DFT results

Compound; Space group; Method; Elastic-constant Debye temperature TD [K]
Ag3Br5; C2/m; PET-OMat-S (machine-learned potential); 114.8
VNb₄C₅; C2/m; PBEsol; 792.1
Sn₂CuPd; P3̄m1; PBEsol; 248.5
V₃Hf; Fm3̄m; PBEsol; 217.2
Ni2Al5; C2/c; PBEsol; 488.2
MnPt4Zn3; Pmmm; PET-OMat-S (machine-learned potential); 284.5
Co2WGe2; Fmmm; HSE06; 335.4
In₄Ni₃; C2/m; PBEsol; 259.6
PbHg₃Te₄; Pm3̄m; PET-OMat-S (machine-learned potential); 134.9
Y3RhNi; P21/m; PBEsol; 214.2
GaKH₂; Cmcm; PBEsol; 277.3
AuPt₃; Pm3̄m; r2SCAN; 218.5
IrMn₂O₄; Cmmm; SevenNet-0 (machine-learned potential); 305.1
BiWSc₂O₈; Cmmm; PBEsol; 484.1
NbTiSb; I4mm; PBEsol; 406.4
TaAuS₃; Cmcm; MACE-MPA-0 (machine-learned potential); 237.2
GaAl₂Pt₃Zr₃; Amm2; PET-OMAD-S (machine-learned potential); 283.8
PtCa₂As₂; C2/m; PBEsol; 264.2
AuYSrSe₂S; Pm; PET-OMAD-S (machine-learned potential); 229.8
In₂ZnPd₈; C2/m; PBEsol; 280.7
Ti5TaRu6; Immm; PBEsol; 471.1
NaKPH; P3m1; PBEsol; 274.7
Zr2Zn3; Fdd2; PBEsol; 354.2
InB₂P₂As; P3m1; PBEsol; 394.5
Zn2HfSnO6; P21/c; MACE-MPA-0 (machine-learned potential); 488.0
ZnCdMg₂Se₄; P3m1; PBEsol; 220.9
MnV₂Ti; Immm; r2SCAN; 384.0
BeRb₄P₂; R3̄m; PBEsol; 169.9
Ti9InGa2N3; P-3m1; SevenNet-0 (machine-learned potential); 458.4
AlZnPdRh; P4mm; PBEsol; 377.0
ordered AlAs₀.₂Sb₀.₈; Imm2; MACE-MPA-0 (machine-learned potential); 275.2
Bi₂In₄SeS₇; Cm; SevenNet-0 (machine-learned potential); 148.2